Calculated properties

| crystal | symmetry | functional | remark | energy of mixing ΔE$_{mix}$ (reference states: Ti$_{2}$CTe$_{2}$ and Ti$_{2}$CSe$_{2}$, both in space group I4/mmm) [meV per atom] |
|---|---|---|---|---|
| Ti4C2TeSe3 | Amm2 | LDA | doubtful: it includes the strain energy of another functional's geometry | -3.186 |